* Co4MoTi (space group No. 187): EAM (force field) elastic constant C44 45.03 GPa
* MgCaGe (space group No. 216): r2SCAN elastic constant C44 24.56 GPa, Poisson's ratio (Hill) 0.219, longitudinal acoustic velocity (polycrystalline average) 5.405 km s⁻¹, transverse sound velocity v_t of the polycrystalline aggregate 3.243 km s⁻¹, Debye temperature from elastic constants 361.7 K
* CaNd2FeO6 (space group R-3): MACE-MPA-0 (machine-learned potential) elastic constant C44 20.43 GPa
* Ge4S7Se (space group P3m1): PET-MAD-S 1.6+D3(BJ) (machine-learned potential) elastic constant C44 10.96 GPa, Poisson's ratio (Hill) 0.281
* InBP2 (space group P-4m2): PET-MAD-S 1.6 (machine-learned potential) elastic constant C44 72.45 GPa
* Hf3CN2 (space group No. 139): MACE-MPA-0 (machine-learned potential) elastic constant C44 161.0 GPa, Poisson's ratio (Hill) 0.252, longitudinal acoustic velocity (polycrystalline average) 6.218 km s⁻¹, transverse sound velocity v_t of the polycrystalline aggregate 3.579 km s⁻¹, Debye temperature from elastic constants 519.5 K
* GaInSeTe (space group No. 187): PET-OMat-S+D3(BJ) (machine-learned potential) elastic constant C44 11.32 GPa, Poisson's ratio (Hill) 0.258
* LuIn2Al (space group P4/mmm), on the lattice of LuIn2Ga: PET-MAD-S 1.6 (machine-learned potential) elastic constant C44 36.32 GPa, Poisson's ratio (Hill) 0.263, longitudinal acoustic velocity (polycrystalline average) 3.667 km s⁻¹, transverse sound velocity v_t of the polycrystalline aggregate 2.081 km s⁻¹, Debye temperature from elastic constants 246.8 K